First-principles data

## hafnium(IV) oxide [Pca21], La_Hf
DD-RSH-CAM results
remark: this method missed its lab check on levels
zero-phonon line for electron capture in charge state 0: 5.63 eV
Franck–Condon shift for electron capture at charge 0: 1.59 eV
mean phonon energy ħω for electron capture at q = 0: 72 meV
Huang–Rhys factor S (lower bound, electron capture, q = 0): 22.0
classical barrier height Eb for radiationless electron capture at defect charge 0: 2.56 eV
PL peak position for radiative electron capture by the 0 charge state: 4.04 eV

## a regular In-O bond near the interface of amorphous Al2O3 on amorphous InGaZnO4, 2.0 Å into the amorphous InGaZnO4 from interface 1, total charge 0, reaction: In-O + NH3 → In-NH2 + H-O
r2SCAN+rVV10 results
remark: one path at one site in one model; the bonds that change differ from those named; an end point may not be fully relaxed; more than one step, with one saddle converged; the path dips below its end; not checked against measurements
Ea,rev: 0.63 eV

## α-cristobalite SiO2(101) slab with single (Q3) silanols at a coverage of 4.9 nm⁻², B atom (in BClH2N; bonded to N and Cl, and to O of the surface) of the adsorbed product of the step O-BCl2* + NH3 → O-BCl(NH2)* + HCl (earlier: BCl3 binds at O-H and loses Cl as HCl), coverage 0.61 × 10¹⁴ cm⁻²
r2SCAN ΔSCF on r2SCAN+rVV10 geometries results
remark: not checked against measurements; the product may have lower forms
boron 1s core-electron binding energy shift (ΔCEBE) from B bonded to 3 Cl in gaseous BCl3: -1.50 eV
initial-state contribution to the boron 1s chemical shift from boron with 3 bonded chlorine neighbours in BCl3 vapour: -1.28 eV
B 1s final-state shift (screening part only) vs. B bonded to 3 Cl in BCl3(g): -0.22 eV

## copper [Fm-3m], Cl_i, p(Cl2) = 1 bar, compound formation neglected
RPBE on rescaled r2SCAN geometries results
remark: not checked against measurements; the small cell strains the interstitial, raising its energy
log₁₀ solubility of Cl (Cl/host atomic ratio) at 100 °C: -58.4
log₁₀ solubility of Cl (Cl/host atomic ratio) at 400 °C: -34.4
log₁₀ solubility of Cl (Cl/host atomic ratio) at 800 °C: -23.3

## Cl-transfer step from adsorbed BCl3 to the Rh(111) surface, BCl3* → BCl2* + Cl*
rev-vdW-DF2 results
remark: this method missed its lab check
activation energy from the adsorbed reactant: 0.06 eV
ETS − E(gas-phase reactant): -1.34 eV

## short-circuited Al(111)/wurtzite Al0.67Sc0.33N(0001)/Al(111) capacitor, 8 cation planes thick, ordered alloy with zigzag chains of the rarer cation, fcc Al strained to fit the film, abrupt single-domain model, with 1/3 F added for each outermost cation at its top interface, polarized toward the top interface, planes counted from the interface that the polarization points away from
r2SCAN+rVV10 results
remark: not checked against measurements; an electrode reconstructed
local cation–anion polar displacement normal to the interface at cation plane 1: 0.48 Å
local cation–anion polar displacement normal to the interface at cation plane 2: 0.50 Å
local cation–anion polar displacement normal to the interface at cation plane 3: 0.50 Å
local cation–anion polar displacement normal to the interface at cation plane 4: 0.50 Å
local cation–anion polar displacement normal to the interface at cation plane 5: 0.50 Å
local cation–anion polar displacement normal to the interface at cation plane 6: 0.48 Å

## amorphous Al2O3 with 7.2 OH per nm², reaction O-H* + AlMe3 → O-AlMe2* + CH4 (AlMe3 = trimethylaluminium) at a full inhibitor layer of acetic acid (bound by AcOH + OH* → C2H3O2* + H2O; 5.4 per nm²), less one molecule per cell,, 1.11 nm² cell
optB88-vdW//r2SCAN+rVV10 results
remark: not checked against measurements; one patch of a glass that a learned potential made; the reference layer relaxed to a lower form; the slab has a lower form
E(adsorbed products) − E(separated reactants): -2.45 eV
net reaction energy with reactants and products at infinite separation: -2.29 eV

## In4AsP3 [P-43m], H_P, chemically ordered alloy
hybrid DFT (HSE06) results
transition level ε(2+/0) measured from the VBM: 0.53 eV
transition level ε(2+/0) measured down from the CBM: 0.61 eV

## gas-phase reaction Sn(vinyl)4 → Sn(vinyl)3 + vinyl
PBE0-D3(BJ) results
R(Sn-C_LG) in the reactant, LG = leaving group: 2.133 Å
total WMBO to the leaving ligand: 0.85
k_rel (relaxed force constant) of the bond undergoing dissociation: 222 N/m
Bader charge of the leaving ligand in the reactant: -0.41 e
unrelaxed electronic dissociation energy: 340 kJ/mol

## Ge-doped m-Hf0.5Zr0.5O2 (P21/c), 6.25 cat% Ge, relaxed lattice parameters and positions (zero stress), one Hf15Zr15Ge2O64 SQS, no configurational averaging
hybrid DFT (HSE06) results
remark: not checked against measurements
calculated electronic band gap (counting any defect levels): 5.34 eV

## β-Si3N4 [P63/m], O on N's site, on the N site with 3 Si neighbours at a mean 1.74 Å, net spin 1 μB at charge -2 and 0 μB at charge -3, in a metastable form at charge -2
HISS results
remark: it has rearranged away from the named sites; one charge is never the lowest (negative U); such barriers missed their lab check, and real ones can be far lower
classical electron-capture energy barrier from the crossing of the configuration-coordinate curves, initial charge -2: 0.53 eV
Marcus activation energy for electron capture by the defect in charge state -2: 0.50 eV
non-radiative hole-capture barrier by Marcus theory, starting from charge state -3: 2.42 eV

## 1H-TaS2 monolayer, free-standing, with one top-side S point vacancy and one V atom, where the adatom comes to rest from above, 2D periodic sheet model with 47 atoms
rev-vdW-DF2 results
WF, atom side: 5.57 eV

## B-N bond breaking by HF(aq) in SiBN modeled as a B(OH)2-NHSiH3 cluster, associative attack at 1 molar etchant, with 3 more water molecules included explicitly
PBE0-D3(BJ)/SMD//B3LYP-D4 results
remark: this method missed its lab check
free energy of the product complex with respect to the isolated reactants at 25 °C: -0.7 kJ/mol

## amorphous InGaZnO4 of low density (5.53 g/cm³), In atom (bonded to 4 O and 1 H; to 5 O without the defect; 2.45 Å from the defect) at an O vacancy holding two H (charge 0; as two H on metals; the missing O was bonded to 4 In; nearest metals In at 2.1 Å, In at 2.3 Å, In at 2.3 Å, In at 2.5 Å and Zn at 3.5 Å)
LAK on r2SCAN geometries results
remark: such values missed their lab check, which had only other elements; a learned potential made the glass; the structure isn't a minimum in HSE06; the sign means little, as η is near 1
¹¹⁵In quadrupole coupling C_Q (eQV_zz/h): -210 MHz

## B1-phase GaN with Lu occupying 50% of cation sites, relaxed lattice parameters and positions (zero stress), one Ga24Lu24N48 SQS, no configurational averaging
DFT (PBEsol) results
remark: not checked against measurements
cell parameter a: 4.543 Å

## wurtzite beryllium monoxide [P63mc], Ga_Be, q = +1, defect density 1×10²⁰ cm⁻³, without phonon-carrier scattering, orientational average
HSE06 (partly with r2SCAN force constants) + T-matrix and Boltzmann transport results
remark: the same calculation in r2SCAN missed its lab check on dopants that give free carriers
lattice thermal conductivity at room temperature with defect scattering from the mass difference only: 199 W/m·K

## Ni/Si-terminated NiSi(111) with one Ni atom 0.3 Å below the surface replaced by Hf, c > a > b cell setting, Hf does not stay on the site when relaxed
rev-vdW-DF2 results
remark: this method missed its lab check on pure metals; reference state: metastable, as a structure with a displaced host atom lies lower
energy of segregation from the corresponding site 4.0 Å deep to this site (negative if favorable): -1.50 eV

## heavily bismuth-doped 3C-SiC (F-43m, doping concentration 1.8×10²¹ cm⁻³, 3.7% C-site substitution), neutral dopants on a regular lattice, r2SCAN cell of the dopant-free crystal, SOC off
LAK on r2SCAN geometries results
remark: not checked against measurements
Bloch character of the unfolded band at the Fermi energy: 67 %
Bi character of the band at the Fermi surface: 5.3 %
contribution of the replaced host atom to the band at the Fermi surface before doping: 1.1 %

## third intermediate in the aqueous cleavage of the Si-N bond of Si(NH2)2(OH)-N(SiH3)2 (a cluster model of silicon nitride) by water (helped by H3PO4), 3 further explicit waters, etchant at 1 mol/L, associative path; at this point: adduct
B3LYP-D4/C-PCM results
Si–N distance to the leaving group: 1.798 Å

## (2×2)-O_hcp/Ru(0001) at θ_O = 0.25, O atom (bonded to C, and to 2 Ru of the surface) of intact adsorbed butanal, coverage 0.99 × 10¹⁴ cm⁻²
PBEsol ΔSCF on r2SCAN+rVV10 geometries results
remark: its lab check passed, but had no case like this
O 1s binding energy (referenced to the Fermi level, calibrated to one measured line): 530.83 eV

## amorphous In-Ga-Zn-O (In:Ga:Zn = 1:3:6), Ga atom (neighbours O at 1.81, 1.81 and 1.81 Å; nearest metal Ga at 2.73 Å; 1.76 Å from the defect) at an O vacancy (charge +1; the missing O was bonded to 2 Ga and 1 Zn; nearest metals Ga at 1.6 Å, Ga at 1.8 Å, Zn at 2.5 Å, Ga at 3.4 Å and Zn at 3.5 Å)
DFT (r2SCAN) results
remark: a learned potential made the glass; this form is never the stable one in HSE06
s-orbital spin population in the atom's PAW sphere: 0.026 electrons
p component of the local spin magnetization in the PAW sphere: 0.073 electrons
d contribution to the atomic spin moment inside the PAW sphere: 0.016 electrons

## TiN(001)/m-HfO2(010)/TiN(001) stack with 3.7 extra O atoms per nm², Hf atom (bonded to 7 O at 2.16 to 2.30 Å and 1 C at 2.25 Å; bonded to the added C; 3.1 Å into the monoclinic HfO2(010) from the electrode's outer plane) at C on O's site (2.2 Å into the monoclinic HfO2(010) from the electrode's outer plane) in a stack
LAK ΔSCF on r2SCAN geometries results
remark: atoms' shifts narrowly missed their lab check; one small model of the interface; without the defect, a final state screened by an electron from the metal, up to 1 eV under the poorly screened one; the frozen core made Hf's shifts 21% too large in test molecules
ΔEB(Hf 4f) relative to the same atom in the defect-free system: -0.51 eV

## elemental silicon, Ta_i, minimum-energy configuration at every charge state
DFT (r2SCAN) results
remark: the spin is unsure
relaxation volume (charge state +1, electron reservoir at the VBM): 8.8 Å^3
trace of the relaxation volume tensor for q = +1, EF at the CBM: 6.0 Å^3
strain derivative of the defect formation energy, dE_f/dε, for biaxial tension in the (001) plane, q = +1, EF at the VBM: -67 meV/%
strain coefficient of the formation energy for uniaxial stress along [110], tension positive, charge state q = +1, EF = VBM: -32 meV/%

## bare (0001)-oriented slab of hexagonal La2O3, O atom (in C2H3O2; bonded to C, and to 2 La of the surface; one of 2 alike) of reacted acetic acid (split into C2H3O2 (on La) and H (on O)), coverage 0.83 × 10¹⁴ cm⁻²
r2SCAN ΔSCF on r2SCAN+rVV10 geometries results
remark: its lab check passed, but had no case like this; the substrate's O line converged slowly; other products may be lower
O 1s CLS in the initial-state approximation, relative to the substrate peak: 1.75 eV